## zinc-blende GeSi in F-43m, aluminum substituting for silicon, ordered structure, -1 charge state, defect concentration 1×10²⁰ cm⁻³, 300 K, RTA, electron-phonon scattering neglected
r2SCAN + T-matrix and Boltzmann transport results
remark: this method missed its lab check on dopants that give free carriers; the change in the bonds probably reaches beyond the atoms calculated; the real, disordered material conducts heat much less well
frequency below which phonons carry 50% of the heat: 1.9 THz
MFP at the 50% point of the phonon thermal conductivity accumulation function: 960 nm

## Si, substitutional bromine atom, +1 charge state, 1 × 10²⁰ defects per cm³, at 300 K within the relaxation time approximation, excluding scattering by free carriers
PBEsol (partly with r2SCAN force constants) + T-matrix and Boltzmann transport results
remark: the same calculation in r2SCAN missed its lab check on dopants that give free carriers; rough, as its electronic state depends on the k-points
frequency below which phonons carry 50% of the heat: 1.3 THz
MFP at the 50% point of the phonon thermal conductivity accumulation function: 1300 nm

## 3C-SiC, platinum substituting for carbon, 1e20 neutral defects per cm³ at 300 K, in the relaxation time approximation
r2SCAN + T-matrix and Boltzmann transport results
remark: this method missed its lab check
frequency below which phonons carry 50% of the heat: 5.5 THz
MFP at the 50% point of the phonon thermal conductivity accumulation function: 100 nm

## gallium arsenide GaAs, iron interstitial defect, 300 K, defect conc. 1E20/cm3, q = +1, 3 unpaired e⁻, relaxation-time approx., excl. free-carrier scattering
PBEsol (partly with r2SCAN force constants) + T-matrix and Boltzmann transport results
remark: the same calculation in r2SCAN missed its lab check on dopants that give free carriers; the defect's scattering is probably a little low; leaves out scattering by the defect's spin or reorientation; rough, as an atom is too loosely held to be harmonic; sensitive to a small gap between the defect's levels
frequency below which phonons carry 50% of the heat: 1.9 THz
MFP at the 50% point of the phonon thermal conductivity accumulation function: 74 nm